Computed values

r2SCAN meta-GGA run on Pt₂Ge₃ in Pnma finished: mean formation energy of a set of vacancies = 1.51 eV
r2SCAN meta-GGA run on Heusler Co₂MnGa finished: mean formation energy of a set of vacancies = 1.02 eV